How well do first-principles methods describe MnF3 (P-1)?

### Density
| source | value | notes |
|---|---|---|
| r²SCAN+U | 3.58 g/cm³ | calculated |
| measured | 3.66 g/cm³ | triclinic, distorted rhombohedral, powder, X-ray diffraction |